compound; case; functional; remark; transition level above valence band of amorphous InGa3Zn2O8 (+3/+2) [eV]; transition level above valence band of amorphous InGa3Zn2O8 (+2/0) [eV]
W_Ga point defect close to the interface of amorphous HfO₂ on amorphous InGa₃Zn₂O₈; 1.5 Å into the amorphous InGa3Zn2O8 from interface 1; TASK; "one site in one model; one charge is only metastable; the glass itself may hold the carrier; includes a wider rearrangement of the stack"; 3.03; 3.59